DFT results

We ran r²SCAN+D3(BJ) on MgAg5 (space group P-62m) and found that its ΔEf is -0.08 eV atom⁻¹.
We ran DFT (r2SCAN) on MgGa2SnN4 (space group I-42m) and found that its C13 is 131.6 GPa, its C33 is 236.0 GPa, its C44 is 122.8 GPa, its Poisson's ratio (Hill) is 0.281, its polycrystalline longitudinal sound velocity is 7.015 km s⁻¹ and its polycrystalline shear wave velocity is 3.873 km s⁻¹.
We ran TASK on CdBe5S4Te2 (space group P3m1) and found that its electron effective mass is 0.65 m_e.
When TiCuAl4 (space group Amm2) is calculated with DFT (PBEsol), the near-Fermi-level density of states (DOS, window half-width ≈ 0.2 eV) is 0.341 states/eV per atom, the modulus of rigidity (Hill average) is 73.74 GPa, the aggregate Young's modulus Y (VRH) is 181.8 GPa, the Drude plasma energy ħω_p averaged over directions is 3.929 eV, the bulk resistivity × MFP, directional mean is 18.16 10⁻¹⁶ Ω m² and the Poisson's ratio (Hill) is 0.233.
When TaNb2CN2 (space group Cm) is calculated with PET-OMat-S (machine-learned potential) (remark: without LO-TO splitting), the highest phonon wavenumber at q = 0 (without LO–TO splitting) is 637 cm⁻¹.
When Li2SrBr4 (space group C2/m) is calculated with PET-OMAD-S (machine-learned potential), the modulus of rigidity (Hill average) is 6.04 GPa, the aggregate Young's modulus Y (VRH) is 15.52 GPa, the Poisson's ratio (Hill) is 0.285, the polycrystalline longitudinal sound velocity is 2.448 km s⁻¹, the polycrystalline shear wave velocity is 1.342 km s⁻¹ and the θD from the mean sound velocity is 143.7 K.
When Al2CS (space group P-4m2) (shear strain of +2.25% between the [001] and [110] directions) is calculated with DFT (PBEsol), the strain energy is 1.981 meV per atom and the shear component of the stress tensor is 1.859 GPa.
We ran hybrid DFT (HSE06) on C49 TiSi2 (-1% (100) biaxial strain) and found that its calculated bandgap is 0.00 eV. Measurements on unstrained TiSi2 (C49, Cmcm) find a band gap of 0 eV (metallic, no gap).